Task: estimate the r2SCAN+U result for Cu3FeRh4O9 in R3m, rhombohedral.
Answer: calculated density 6.77 g/cm^3 and E_hull (compound itself excluded from the hull) 20 meV/atom

Task: estimate the r2SCAN result for Li4Fe4CoAs5 in P4/n, tetragonal.
Answer: formation enthalpy -0.41 eV/atom

Task: estimate the r2SCAN result for Cs2RbScF6 in Fm-3m, cubic.
Answer: total magnetic moment per atom 0.00 μ_B/atom

Task: estimate the G₀W₀@HSE06 with spin-orbit coupling result for Bi in P-3m1, trigonal (start: HSE06).
Answer: G₀W₀ margin of the topological class 0.71 eV, E_inv (G0W0, negative for inverted bands) -2.28 eV and lasting inversion energy E_inv at the G_0W_0 level -0.71 eV

Task: estimate the r2SCAN result for Ba2MoN2 in Ibam, orthorhombic.
Answer: V/N 25.0 Å³/atom

Task: estimate the r2SCAN result for Ag2NbO3 in P31m, trigonal.
Answer: total magnetic moment per atom 0.00 μ_B/atom

Q: What does r2SCAN+U give for Cu3CdO4 in Pm-3n, cubic?
A: The formation enthalpy is -0.88 eV/atom.

Q: What does r2SCAN give for ZrFeSn2 in P-4m2, tetragonal?
A: The calculated density is 7.88 g/cm^3, the E_hull (compound itself excluded from the hull) is 43 meV/atom, the cohesive energy is 4.50 eV/atom and the N(EF) is 0.47 per eV per atom.

Task: estimate the r2SCAN+rVV10 result for AuRhGe2S6 in C2/c, monoclinic.
Answer: formation enthalpy -0.24 eV/atom

Q: What does r2SCAN+rVV10 give for Ag5SbPON in P1, triclinic?
A: The formation enthalpy is -0.40 eV/atom.

Q: What does PBEsol+DMFT at 600 K with a fixed double counting give for Fe3AlC in R-3m, rhombohedral (double counting: fixed, bands: pbesol, kelvin: 600)?
A: The percentage of magnetic-ion-derived states at the poorer edge of the DMFT gap Eg, reported as 0 if Eg is zero or set by a wide band is 0.00 %.

Q: What does r2SCAN give for Cs4NaPbNS3 in P-1?
A: The formation enthalpy is -0.97 eV/atom.